Calculations on LaTaO₄ (space group No. 13) with HSE06+BSE (remark: doubtful) yield an Eb (lowest direct exciton) of 1.102 eV, an excitation energy of the lowest-lying bright excitonic state of 5.084 eV and a n(589 nm) with excitonic effects of 2.123.